Computed values

crystal & theory & remark & result \\
\hline
Cu$_2$ZnSiS$_4$ (110) (Pmn2$_1$) on top of NaI (100) (Fm$\bar{3}$m) & r2SCAN+rVV10 & - & work of separation per unit area 0.245 J m⁻²; minimum atom–atom distance between film and substrate 2.75 Å; dipole-induced potential shift at the interface 0.512 eV \\
PbS (110) (Fm$\bar{3}$m) on top of ZnSnAs$_2$ (110) (I$\bar{4}$2d), fit 2 & r2SCAN+rVV10 & - & work of separation per unit area 0.998 J m⁻²; minimum atom–atom distance between film and substrate 2.43 Å; dipole-induced potential shift at the interface -0.732 eV \\
ZrPtGe (001) (Pnma) on top of TiO$_2$ (110) (P4$_2$/mnm) & r2SCAN+rVV10 & this method failed a lab check: work of separation & work of separation per unit area 1.55 J m⁻² \\
NbB (001) (Cmcm) on top of HfSiO$_4$ (101) (I4$_1$/amd) & r2SCAN+rVV10 & this method failed a lab check: work of separation & work of separation per unit area 1.92 J m⁻² \\
Al (110) (Fm$\bar{3}$m) on top of Sc$_2$O$_3$ (110) (Ia$\bar{3}$) & r2SCAN+rVV10 & this method failed a lab check: work of separation & work of separation per unit area 1.29 J m⁻² \\
Ag$_2$GeS$_3$ (100) (Cmc2$_1$) on top of BaB$_2$Se$_6$ (001) (Cmce) & r2SCAN+rVV10 & - & work of separation per unit area 0.245 J m⁻²; minimum atom–atom distance between film and substrate 3.25 Å; dipole-induced potential shift at the interface 0.170 eV \\
Pt (110) (Fm$\bar{3}$m) on top of Hf$_2$Te (001) (C2/m) & r2SCAN+rVV10 & - & work of separation per unit area 3.43 J m⁻²; minimum atom–atom distance between film and substrate 2.56 Å; contact potential difference 2.05 eV \\
Sr$_2$Nb$_2$O$_7$ (010) (Cmc2$_1$) on top of CuInSe$_2$ (110) (I$\bar{4}$2d) & r2SCAN+rVV10 & - & work of separation per unit area 0.702 J m⁻²; minimum atom–atom distance between film and substrate 2.12 Å; dipole-induced potential shift at the interface -1.37 eV \\